Task: estimate the BEEF-vdW on rescaled rev-vdW-DF2 geometries result for the Mg_Pt defect 4.0 Å beneath the Si-terminated (011) surface of PtSi (b < a < c setting) (remark: the same calculation in rev-vdW-DF2 missed its lab check on pure metals).
Answer: substitution energy of Mg for Pt relative to bulk Mg and bulk Pt 1.57 eV

Q: What does RPBE on rescaled rev-vdW-DF2 geometries give for stepped Ru(10-15) with one Ru atom at a depth of 2.3 Å replaced by Mo (remark: the same calculation in rev-vdW-DF2 missed its lab check on pure metals)?
A: The substitution energy of Mo for Ru relative to bulk Mo and bulk Ru is -0.58 eV and the segregation energy E_seg with respect to the same type of site at a depth of 3.9 Å (negative if this site is favoured) is -0.23 eV.

Task: estimate the rev-vdW-DF2 result for a single Sb-for-Si substitution 0.6 Å under the mixed Co–Si termination of CoSi(100) (relaxed Sb position: off-site) (remark: this method missed its lab check on pure metals; the clean slab may be magnetic).
Answer: Sb-on-Si defect formation energy E_f (chemical potentials: gas-phase SbH₃ − 3/2 H₂ for Sb, elemental solid for Si) -0.77 eV

Task: estimate the r2SCAN+rVV10 on rescaled rev-vdW-DF2 geometries result for Br in place of one W atom 4.6 Å below the W(100) surface (remark: the same calculation in rev-vdW-DF2 missed its lab check on pure metals; run without spin, though it may be magnetic).
Answer: substitution energy of Br for W (Br referenced to gas-phase HBr minus ½ H₂, W to solid W) 5.95 eV